Computed values

| crystal | symmetry | method | result |
|---|---|---|---|
| tetragonal Pd$_{12}$SiBi$_{3}$ | P4/mmm | DFT-r2SCAN | small-sphere absorption in water over the 400–700 nm range 13 μm²/μm³; small-sphere absorption in water over the 700–1350 nm range 3.4 μm²/μm³ |
| monoclinic HoN$_{3}$O$_{9}$ | P2$_{1}$/c | r²SCAN+rVV10 | volume 12 Å³/atom |
| β-AlCaNaF$_{6}$ | - | DFT-r2SCAN | effective mass of electrons 0.58 m0 |
| orthorhombic RhHfGe | Pnma | DFT-r2SCAN | Bader partial charge averaged over Hf sites 1.67 e; Bader partial charge averaged over Rh sites -1.01 e; Bader partial charge averaged over Ge sites -0.66 e |
| C16H16CuN4O8 | P-1 | r²SCAN+rVV10 shifted to the HSE06 gap | refractive index in the long-wavelength limit 1.79; ε$_{∞}$ 3.22; RI at 589 nm 1.85; Δn(λ → ∞) 0.421; Δn at 589 nm 0.490; absorption threshold for vertical transitions at α = 1 μm⁻¹ 2.44 eV |
| monoclinic Al$_{2}$GaAs$_{3}$ | Cc | DFT-r2SCAN | As 4p orbital occupancy per atom 3.8; arsenic 4p band centre (filled states only, valence band top at zero) -2.66 eV |
| Y2Cu4AlGe3 | P-4m2 | DFT-r2SCAN | enthalpy of formation -0.6 eV/atom |
| monoclinic Sc$_{8}$SbTe$_{3}$ | Pm | DFT-r2SCAN | Bader partial charge averaged over Sc sites 0.99 e; Bader partial charge averaged over Sb sites -2.28 e; Bader partial charge averaged over Te sites -1.73 e |
| hexagonal CoAgO$_{2}$ | P6$_{3}$/mmc | r²SCAN+SOC | r²SCAN bandgap including SOC 1.09 eV |
| trigonal Ni$_{6}$CaB$_{4}$ | P$\bar{3}$m1 | DFT-r2SCAN | magnitude of the Ni quadrupole coupling constant 6.76 MHz; Ni NQR frequency ν$_{NQR}$ (highest line) 3.67 MHz |
| triclinic Pu$_{3}$CdK$_{2}$O$_{12}$ | P$\bar{1}$ | r²SCAN+U | saturation magnetization 0.077 T |
| orthorhombic Rh$_{2}$Ga$_{4}$In$_{12}$O$_{15}$ | Pmn2$_{1}$ | r²SCAN shifted to the HSE06 gap | refractive index in the long-wavelength limit 2.57; ε$_{∞}$ 6.58; RI at 589 nm 2.91; Δn(λ → ∞) 0.171; Δn at 589 nm 0.338; absorption threshold for vertical transitions at α = 1 μm⁻¹ 2.60 eV |